Calculated properties

Cd₃HgS₂Se₂ (space group R3m, No. 160) / Stillinger-Weber (force field) / volume: 26.3 Å³ per atom
In₇N₃Sb₂As₂ (space group P1, No. 1) / r2SCAN / formation energy: -0.07 eV per atom
FeB (space group Cmcm), +1% uniaxial strain along [010] / PBEsol / mean transverse strain: -0.289 %
Cd₄La₃CePd₈ (space group R3̄m, No. 166) / PET-OMat-S (machine-learned potential) / formation energy: -0.66 eV per atom
C₇H₇ClO₄ (space group P1̄, No. 2) / M06-SX / calculated smallest direct gap: 4.229 eV
Ag₂Cu₅ (space group I4/mmm, No. 139) / PBEsol / formation energy: 0.05 eV per atom
Sc2Hf2Pd9Pt3 (space group C2/m) / PBEsol / formation energy: -0.97 eV per atom
Hf₂Pd₃Ag (space group P4mm, No. 99) / HSE06 / calculated band gap: 0.00 eV